Compound	Symmetry	Method	Volume per atom [A^3/atom]
MnCrSiO4	P2_1/c	r2SCAN+U	11.6
HfBeSi	P63/mmc	r²SCAN	14.0
Rb2K4CdP2Te	R-3m	r²SCAN	40.5
WOSe	P2_1/m	r2SCAN+rVV10	16.5